We ran ωB97M-V//ωB97X-D3(BJ) on the gas-phase dissociation InCl2(OMe)⁻ → InCl2 + OCH3⁻ (remark: not checked against measurements) and found that its dissociation energy D_0 is 3.49 eV.
When the gas-phase reaction Pb(OiPr)4 → PbH(OiPr)3 + Me2CO is calculated with ωB97M-V//PBE0-D3(BJ) (remark: not checked against measurements), the ΔH‡_298K for a single step is 178.2 kJ mol⁻¹, the ΔG^‡ for one step at 298 K, 1 bar is 172 kJ mol⁻¹, the ΔG^‡ for one step at 500 K, 1 bar is 167 kJ mol⁻¹ and the ΔG^‡ for one step at 700 K, 1 bar is 163 kJ mol⁻¹.
We ran B3LYP-D4/C-PCM on the second transition state in the aqueous cleavage of the Ti-N bond of Ti(OH)3-NHTi(OH)3 (a cluster model of the oxidised surface of a nitride of Ti) by NH3 (3 further explicit waters, etchant at 1 mol/L, a path on which the metal first binds the new group; at this point: Ti-N breaks) and found that its Ti-N bond distance (bond to the leaving group) is 3.249 Å and its magnitude of the imaginary wavenumber is 85 cm-1.
We ran r2SCAN+rVV10 on bis(diethylamino)silane adsorbed on a full inhibitor layer of (dimethylamino)trimethylsilane (bound by SiMe3(NMe2) → SiC5H14N* + ½ H2; 2.0 per nm²) on clean Mo(110) (1.54 nm² cell) (remark: not checked against measurements) and found that its energy change on adsorption of the intact molecule (negative if bound) is -0.59 eV.
When an O atom (neighbours Zn at 1.96 Å (which has 4 O), Zn at 1.98 Å (4 O), In at 2.06 Å (5 O), Zn at 2.34 Å (5 O)) in non-crystalline In-Zn oxide of metal composition In:Zn = 1:3 (defect-free, quenched sample 4, 1 eV broadening, energy scale calibrated to ZnO's measured peak) is calculated with LAK with a full core hole on r2SCAN geometries (remark: such values missed their lab check; a learned potential made the glass), the O K-edge absorption threshold (taken at a cross-section of 0.25 Mb) is 531.61 eV, the center of mass of the O K-edge XAS spectrum between 528 and 548 eV is 538.29 eV, the X-ray absorption peak energy E_p (O K edge, 1st of 3 peaks) is 534.9 eV, the position of the 2nd of 3 oxygen K-edge absorption peaks is 538.9 eV and the oxygen K-edge NEXAFS peak position (3rd peak out of 3) is 543.5 eV.
We ran r2SCAN meta-GGA on P substituting for Ti at the (011) twin boundary in C54 TiSi2 (substituting on the most open Ti site, one solute atom per 1.13 nm², with a the shortest axis and c the longest) (remark: not checked against measurements) and found that its ΔE_seg from a substitutional site in bulk TiSi2 (negative = attractive) is -0.84 eV.
We ran r2SCAN+rVV10 on AlMe2Cl adsorbed on Si(100)-(2×1), with one F on each dimer atom (coverage 0.85 per nm², intact) (remark: not checked against measurements; counts from the monomer, though the vapour can be largely dimers; at best metastable, as a reacted form is lower in r2SCAN+rVV10) and found that its adsorbate binding energy E_b (more negative = stronger binding) is -0.92 eV.
When a Si atom (bonded to 1 N at 1.63 Å, 1 O at 1.64 Å, 1 Ge at 2.37 Å and 1 Si at 2.39 Å; bonded to the added N; 0.8 Å into the Si0.5Ge0.5 from the interface) at an O vacancy with added N (charge -1; 0.1 Å into the Si0.5Ge0.5 from the interface) in a stack of SiO2 on the (001) surface of Si0.5Ge0.5 constrained in plane to the silicon lattice is calculated with r2SCAN ΔSCF on HSE06 geometries (remark: atoms' shifts narrowly missed their lab check; one small model of the interface; the alloy is an ordered stand-in; includes a wider rearrangement of the stack; atoms move off their sites; the frozen core made Si's shifts 12% too large in test molecules), the E_B(Si 2p, with defect) − E_B(Si 2p, same atom without defect) is -1.44 eV.
We ran optB88-vdW//rev-vdW-DF2 on the reaction CH3C(CH2)OH* → CH3C(CH)OH* + H* on Ni/Si-terminated NiSi(111) (remark: the same calculation in rev-vdW-DF2 missed its lab check) and found that its forward barrier E_a,fwd, referenced to the adsorbed reactant is 1.44 eV and its E_TS relative to the gas-phase reactant is -0.31 eV.
We ran r2SCAN-D4//ωB97X-D3(BJ) on the gas-phase reaction CoCp(CO) + SiH3OH → CoH(OSiH3)Cp(CO) (second reactant: a molecular model of a lone silanol, in its smallest model; surface modeled: silica) (remark: not checked against measurements) and found that its enthalpy of reaction at 298 K is -19.7 kJ mol⁻¹.
We ran r2SCAN meta-GGA on a Ga atom (bonded to 4 O; 3.43 Å from the defect) at interstitial H (charge -1; as H on metal; nearest metals In at 1.7 Å, Ga at 2.9 Å, In at 2.9 Å, Ga at 3.4 Å and Ga at 3.5 Å) in amorphous InGaZnO4 with a low mass density of 5.53 g cm⁻³ (remark: not checked against measurements; a learned potential made the glass; usually not the lowest form at this charge; includes a lasting rearrangement of the glass; without the cell's charged background, about 0.2 eV higher per unit of positive charge; with the core hole its sign may differ) and found that its Ga 1s binding energy shift in the initial-state approximation, relative to the Ga mean in the pristine film is 0.11 eV and its initial-state contribution to the Ga 1s binding energy shift, referenced to the same atom with no defect present is -0.02 eV.
When the reaction Ta(N(CH3)2)(NH)* → Ta(NH)* + N(CH3)2* on N-terminated ε-TaN(10-11) is calculated with harmonic transition-state theory on rev-vdW-DF2 (remark: this method missed its lab check on barriers), the log10(k_f/s⁻¹) at 200 °C is 4.6, the log10(k_f/s⁻¹) at 300 °C is 6.2, the log10(k_f/s⁻¹) at 400 °C is 7.2 and the log10 of the backward rate constant in site⁻¹ s⁻¹ at 300 °C and unit coverages is 7.3.
We ran DFT-LDA on a rutile cell of 8 TiO2 formula units with 2 Ti replaced with Sc and 1 O atom removed (lowest arrangement found, (110) film clamped to the lattice of IrO2, space group Imm2) (remark: not checked against measurements; for one orientation of the dopants) and found that its strain energy referenced to the fully relaxed, stress-free cell is 62.9 meV per formula unit, its mean in-plane stress (positive for tension) is -0.8 GPa, its in-plane strain ε_a imposed through the basal lattice constant (tensile > 0) is -3.40 % and its in-plane lattice-mismatch strain via c (negative if compressive) is 3.85 %.
We ran r2SCAN ΔSCF on r2SCAN+rVV10 geometries on an O atom (bonded to S, and to Rh of the surface) of intact adsorbed SO2 on bare Rh(111) (coverage 1.01 per nm²) (remark: not checked against measurements) and found that its BE(O 1s) + Φ(adsorbate-free surface) − BE(O 1s, O bonded to S in SO2 gas) is -4.60 eV, its initial-state component of the O 1s binding energy shift with respect to O bound to S in gaseous SO2, vacuum-referenced by adding the adsorbate-free surface's work function is -0.54 eV and its final-state component ΔE_final of the O 1s shift from O bonded to S in SO2 gas, after addition of the work function of the surface without adsorbate is -4.06 eV.
We ran r2SCAN on PBEsol geometries on randomly distributed N interstitials in copper (Cu) [Fm-3m] (5.8 per 100 lattice sites) and found that its density of states at the Fermi level is 0.30 states/(eV atom).
When a Br dopant on an O site in quartz (silicon dioxide) [P3_221] (net spin 0 μB at charge +1 and 1 μB at charge 0) is calculated with r2SCAN + one-dimensional multiphonon theory with HSE06 coupling (remark: one vibration describes it poorly; such values missed their lab check badly, and real capture can be far faster), the hole-capture cross section of the 0 charge state at 300 K, direct multiphonon process is 3e-20 cm².